Task: estimate the r2SCAN result for CsYLuF7 in Amm2.
Answer: static relative permittivity 7.5

Task: estimate the r2SCAN result for TiSnO4 in I41md (remark: doubtful: two programs disagree under PBEsol).
Answer: static relative permittivity 98.3

Task: estimate the PBEsol result for AlGaSb₂ in Pmm2 (remark: doubtful).
Answer: static relative permittivity 16.1

Task: estimate the r2SCAN result for Li3ClI2 in Imm2 (-0.75% biaxial strain in the (001) plane).
Answer: static relative permittivity 5.0

As measured, unstrained SnO2 (cassiterite, P42/mnm) has a static permittivity of 14 (natural mineral grains).
Q: What does r2SCAN give for alpha-PbO2-type tin(IV) oxide (+2.4% biaxial strain parallel to (001))?
A: The static relative permittivity is 12.3.

Measurements on BaN6 (P21/m) find a static permittivity of 7.7.
Task: estimate the r2SCAN result for barium diazide in Fddd.
Answer: static relative permittivity 6.3

Q: What does PBEsol give for Cu₂Lu₂Sr₂SeS₅ in Cm (remark: doubtful)?
A: The static relative permittivity is 15.4.

Q: What does PBEsol give for PbRhTiLi in F-43m (pressurized to 2.5 GPa)?
A: The static relative permittivity is 34.6.

Q: What does PBEsol give for AlNO₄ in P2₁?
A: The static relative permittivity is 6.2.

Q: What does r2SCAN give for Be₄CsP₃ in P4/mmm (uniaxially strained by +1% along [100]) (remark: doubtful)?
A: The static relative permittivity is 15.5.

Task: estimate the LDA result for ZnHgMg₂Te₃Se in Pm (remark: doubtful).
Answer: static relative permittivity 11.4

In the lab, unstrained SiC (4H, P63mc) shows a static permittivity of 9.7 (300 K).
Q: What does PBEsol give for 2H-carborundum in P6₃mc (uniaxially strained by -3% along [0001])?
A: The static relative permittivity is 10.6.

Q: What does r2SCAN+D4 give for CuLa₂LiO₂S₂ in P-4m2?
A: The static relative permittivity is 17.9.

Q: What does r2SCAN give for CdCa₂AsSb in Cmc2₁ (in the unit cell of Ca₂MgAsSb) (remark: doubtful)?
A: The static relative permittivity is 16.7.

Task: estimate the PBEsol result for caesium calcium iodide in Cmcm (in the unit cell of CsPbI₃).
Answer: static relative permittivity 7.6

Q: What does PBEsol give for RhLiCs₂Cl₆ in P-3m1?
A: The static relative permittivity is 7.4.